DFT results

Calculations on a neutral H interstitial in InAl6P4As3 [R3m] (42-atom cell, from the pure elements) with MACE-MPA-0 (machine-learned potential) yield a ΔEf of 0.94 eV.
With SevenNet-0 (machine-learned potential), we obtain for the neutral titanium vacancy in O3-lithium titanium disulfide (52-atom cell, from the pure elements) a ΔEf of 2.98 eV.
With GGA-PBEsol, we obtain for the neutral germanium vacancy (4-fold site) in Sr₂Au₄Ge₃As [P-4m2, no. 115] (30-atom cell, from the pure elements) a ΔEf of 0.44 eV.
Calculations on the neutral gallium vacancy in rhombohedral perovskite lanthanum gallate (30-atom cell, from the pure elements) with r²SCAN yield a ΔEf of 9.48 eV.
With r²SCAN, we obtain for a neutral native gallium interstitial in indium gallium nitride In₂Ga₃N₅ [I-4m2, no. 119] (50-atom cell, from the pure elements) a ΔEf of 5.80 eV.
With vdW-DF2, we obtain for the neutral germanium vacancy (site 2 of 6) in Sn₂Si₅CGe₆ [P1, no. 1] (28-atom cell, from the pure elements) (remark: doubtful: it includes the strain energy of another functional's geometry) a ΔEf of -0.18 eV.
With MS0, we obtain for a neutral La vacancy in LaZrGe [I4/mmm] (30-atom cell, from the pure elements) (remark: doubtful: it includes the strain energy of another functional's geometry) a ΔEf of 2.68 eV.
With HSE, we obtain for the neutral sulfur vacancy (site 1 of 2) in Cd₂SSe [P-1, no. 2] (36-atom cell, from the pure elements) (remark: doubtful: it includes the strain energy of another functional's geometry) a ΔEf of 2.42 eV.
With r²SCAN+rVV10, we obtain for a neutral Te vacancy (4-fold site) in Sc4SbTe4 [C2/m] (27-atom cell, from the pure elements) (remark: doubtful: it includes the strain energy of another functional's geometry) a ΔEf of 3.90 eV.
With GGA-PBEsol, we obtain for the neutral gold vacancy (9-fold site) in calcium gold germanide Ca₃Au₄Ge₂ [C2/m, no. 12] (36-atom cell, from the pure elements) a ΔEf of 1.46 eV.
Calculations on the neutral magnesium vacancy (next to 3 Ir, 7 Mg and 4 Pd) in Mg₆IrPd₂ intermetallic [P-3m1, no. 164] (36-atom cell, from the pure elements) with MACE-MPA-0 (machine-learned potential) yield a ΔEf of 0.12 eV.
With GGA-PBEsol, we obtain for a neutral chromium-on-manganese antisite in cerium chromium manganese oxide CeCr₄Mn₃O₁₂ [Im-3, no. 204] (40-atom cell, from the pure elements) (remark: not the ground state) a ΔEf of -0.04 eV.
Calculations on a neutral Mo vacancy (site 2 of 3) in Mo4NiCuAl10 [Pmmm] (32-atom cell, from the pure elements) with r²SCAN yield a ΔEf of 2.10 eV.
Calculations on the neutral tungsten vacancy in Ti₃WAl₂ intermetallic [P4/mmm, no. 123] (24-atom cell, from the pure elements) with GGA-PBEsol yield a ΔEf of 2.47 eV.
Calculations on a neutral native potassium interstitial in CsKSiH₆ [F-43m, no. 216] (72-atom cell, from the pure elements) with MS1 (remark: doubtful: it includes the strain energy of another functional's geometry) yield a ΔEf of 1.20 eV.
Calculations on a neutral Al interstitial in Zr2AgAl [P4/mmm] (32-atom cell, from the pure elements) with rMS-RPBEl (remark: doubtful: it includes the strain energy of another functional's geometry) yield a ΔEf of 1.81 eV.
Calculations on the neutral nickel vacancy (next to 2 Ir, 2 Ni and 6 Si) in iridium nickel silicide Ir₃Ni₅Si₈ [Cm, no. 8] (32-atom cell, from the pure elements) with DFT-LDA (remark: doubtful: it includes the strain energy of another functional's geometry) yield a ΔEf of 2.49 eV.
Calculations on a neutral native silicon interstitial in barium gallium silicide Ba₅Ga₅Si [P-6m2, no. 187] (33-atom cell, from the pure elements) with r²SCAN+SOC (remark: doubtful: it includes the strain energy of another functional's geometry) yield a ΔEf of 0.32 eV.
With GGA-PBEsol, we obtain for a neutral P-on-Al antisite in Ga2AlBP4 [P3m1] (32-atom cell, from the pure elements) (remark: doubtful) a ΔEf of 2.22 eV.
Calculations on the neutral tin vacancy (site 2 of 5) in Sn₅Ge₄Si [Cm, no. 8] (30-atom cell, from the pure elements) with GGA-PBEsol yield a ΔEf of 1.47 eV.
Calculations on a neutral interstitial hydrogen atom in zirconium antimonide ZrSb [Cmcm, no. 63] (36-atom cell, Sb-rich) with HSE (remark: doubtful: it includes the strain energy of another functional's geometry) yield a ΔEf of -1.07 eV.
With PET-MAD-S 1.6 (machine-learned potential), we obtain for a neutral Rh vacancy (site 1 of 3) in Y4Rh3Pt [P4/mmm] (32-atom cell, from the pure elements) a ΔEf of 1.87 eV.
With vdW-DF, we obtain for the neutral carbon vacancy (site 1 of 2) in Y₈C₄Bi [C2/m, no. 12] (26-atom cell, from the pure elements) (remark: doubtful: it includes the strain energy of another functional's geometry) a ΔEf of 1.47 eV.
Calculations on the neutral cobalt vacancy in Sc₂CoGa intermetallic [Fm-3m, no. 225] (32-atom cell, from the pure elements) with GGA-PBEsol (remark: not the ground state) yield a ΔEf of 0.83 eV.
Calculations on a neutral native barium interstitial in barium palladium phosphide BaPdP [P-6m2, no. 187] (24-atom cell, from the pure elements) with r²SCAN yield a ΔEf of 2.47 eV.
Calculations on a neutral Zr vacancy (site 2 of 2) in Zr2Ti3NbN6 [Pmm2] (48-atom cell, from the pure elements) with DFT-LDA (remark: doubtful: it includes the strain energy of another functional's geometry) yield a ΔEf of 4.66 eV.
Calculations on the neutral copper vacancy (site 1 of 2) in ZrCu₆Ga₆ intermetallic [C2/m, no. 12] (26-atom cell, from the pure elements) with BEEF-vdW (remark: doubtful: it includes the strain energy of another functional's geometry) yield a ΔEf of 0.44 eV.
Calculations on a neutral Nb vacancy in NbTeBr3 [P2/c] (40-atom cell, from the pure elements) with DFT-LDA (remark: doubtful: it includes the strain energy of another functional's geometry) yield a ΔEf of 3.96 eV.
Calculations on a neutral Te vacancy (site 1 of 3) in Cd8Se5Te3 [P3m1] (48-atom cell, from the pure elements) with r²SCAN+SOC (remark: doubtful: it includes the strain energy of another functional's geometry) yield a ΔEf of 2.61 eV.
With PET-OMAD-S+D3(BJ) (machine-learned potential), we obtain for a neutral selenium-on-tellurium antisite (site 3 of 5) in Sb₄SeTe₅ [Cm, no. 8] (30-atom cell, from the pure elements) a ΔEf of -0.19 eV.
Calculations on a neutral gallium-on-copper antisite in TaRhCuGa intermetallic [F-43m, no. 216] (32-atom cell, from the pure elements) with MACE-MPA-0 (machine-learned potential) yield a ΔEf of 0.35 eV.
With MACE-MPA-0 (machine-learned potential), we obtain for the neutral germanium vacancy in zirconium iron germanide ZrFe₃Ge₂ [P6₃/mmc, no. 194] (36-atom cell, from the pure elements) a ΔEf of 1.93 eV.